Simulation summary

Task: estimate the r2SCAN result for Remeika phase Y₃Co₄Ge₁₃.
Answer: states at the Fermi level per eV per atom of its element (Y 4d) 0.28, states at the Fermi level per eV per atom of its element (Co 3d) 0.36, states at the Fermi level per eV per atom of its element (Ge 4s) 0.036 and states at the Fermi level per eV per atom of its element (Ge 4p) 0.21

Q: What does r2SCAN+rVV10 give for dithallium tritelluride (space group Cc)?
A: The nearest neighbours (Te–Te) is 2.83 Å and the nearest neighbours (Tl–Te) is 3.30 Å.

Task: estimate the r2SCAN shifted to the HSE06 gap result for Tb(CH₃ON)₂(HCO₂)₃ (space group C2) (remark: 4f levels left out).
Answer: onset of direct absorption at 1 per μm 6.51 eV, theoretical onset above band gap 0.05 eV, onset of direct absorption at 10 per μm 6.80 eV, direct absorption at 589 nm 0.00 per μm and efficiency of an ideal solar cell 0.5 μm thick by direct absorption 0.0 %

Q: What does r2SCAN give for TaCoPd (space group Cmcm)?
A: The Neel temperature is 450 K, the mean field temperature is 552 K, the Curie Weiss temperature is -173 K, the magnon bandwidth is 364 meV and the fastest magnon speed is 100 km/s.